| compound | symmetry | system | functional | energy gap E_g from HSE06 with a mixing parameter of 50% [eV] | observed |
|---|---|---|---|---|---|
| rhombohedral SnTe | R-3m | share: 50 | HSE06 with 50% exact exchange | 0.07 | SnTe (rock salt): band gap 0.18 eV (300 K, direct) |